Within r²SCAN, hexagonal intermetallic YbAg5 in No. 191 is found to have a net spin moment of 0.00 Bohr magnetons per atom.
cubic Na12MgTe3F8 in No. 217 was studied in r²SCAN, where its net spin moment equals 0.00 Bohr magnetons per atom.
cubic intermetallic LaAu2Al in No. 225 was studied in r²SCAN, where its net spin moment equals 0.00 Bohr magnetons per atom.
Within r²SCAN, Cs8Au3 in Pm-3m is found to have a net spin moment of 0.22 Bohr magnetons per atom.
Ni3Bi2Se2 in C2/m was studied in r²SCAN, where its net spin moment equals 0.00 Bohr magnetons per atom.
Within r²SCAN, SrAl4O7 in C2/c is found to have a net spin moment of 0.00 Bohr magnetons per atom.
hexagonal rubidium antimonide in No. 194 was studied in r²SCAN, where its net spin moment equals 0.00 Bohr magnetons per atom.
hexagonal tantalum monosulfide in No. 187 was studied in rev-vdW-DF2, where its net spin moment equals 0.00 Bohr magnetons per atom.
BiI3 in P-31m was studied in r²SCAN+rVV10, where its net spin moment equals 0.00 Bohr magnetons per atom.
Within r²SCAN+rVV10, NaLaSnSe4 in Pmc21 is found to have a net spin moment of 0.00 Bohr magnetons per atom.
Within r²SCAN, orthorhombic TiPN3 in No. 63 is found to have a net spin moment of 0.00 Bohr magnetons per atom.
tetragonal thorium nitride fluoride in No. 129 was studied in r²SCAN, where its net spin moment equals 0.00 Bohr magnetons per atom.
hexagonal Ba2Ge5Si3O18 in No. 174 was studied in r²SCAN+rVV10, where its net spin moment equals 0.00 Bohr magnetons per atom.
Within r²SCAN, tetragonal bismuth triborate in No. 122 is found to have a net spin moment of 0.00 Bohr magnetons per atom.
Within r²SCAN, trigonal Ti6C2O in No. 162 is found to have a net spin moment of 0.00 Bohr magnetons per atom.
rhombohedral In3GaSb2Se4 in No. 160 was studied in r²SCAN+rVV10, where its net spin moment equals 0.00 Bohr magnetons per atom.
monoclinic BaB2C4 in No. 5 was studied in r²SCAN, where its net spin moment equals 0.00 Bohr magnetons per atom.
Li8Tc in R-3 was studied in r²SCAN, where its net spin moment equals 0.00 Bohr magnetons per atom.
hexagonal sodium rhodium oxide (NaRhO2) in No. 186 was studied in r²SCAN, where its net spin moment equals 0.00 Bohr magnetons per atom.
cubic SrHg2GeF6 in No. 225 was studied in r²SCAN, where its net spin moment equals 0.00 Bohr magnetons per atom.
Within HSE, tetragonal lutetium silver sulfide (LuAgS2) in No. 109 is found to have a net spin moment of 0.00 Bohr magnetons per atom.
Y5GaGe2 in Cmcm was studied in r²SCAN, where its net spin moment equals 0.00 Bohr magnetons per atom.
Within r²SCAN+rVV10, monoclinic KVO2F2 in No. 11 is found to have a net spin moment of 0.00 Bohr magnetons per atom.
KNbNiAs2 in I-4m2 was studied in r²SCAN+rVV10 (remark: the magnetic order is undecided), where its net spin moment equals 0.00 Bohr magnetons per atom.
tetragonal CuGaGe2P4 in No. 121 was studied in HSE, where its net spin moment equals 0.00 Bohr magnetons per atom.
monoclinic CuC4N3 in No. 4 was studied in r²SCAN+D4, where its net spin moment equals 0.00 Bohr magnetons per atom.
Within r²SCAN+rVV10, rhombohedral PdGe2Se2 in No. 148 is found to have a net spin moment of 0.00 Bohr magnetons per atom.
Within GGA-PBE, trigonal YSiI in No. 164 is found to have a net spin moment of 0.00 Bohr magnetons per atom.
Within GGA-PBE, Zn3AlPS3 in R3m is found to have a net spin moment of 0.00 Bohr magnetons per atom.
Within r²SCAN+rVV10, tetragonal LiCeBr4F in No. 82 is found to have a net spin moment of 0.00 Bohr magnetons per atom.
tetragonal intermetallic LiRu3Al4 in No. 123 was studied in r²SCAN, where its net spin moment equals 0.00 Bohr magnetons per atom.
Within GGA-PBEsol, rhombohedral lithium zinc molybdenum nitride (Li2ZnMo2N4) in No. 166 is found to have a net spin moment of 0.00 Bohr magnetons per atom.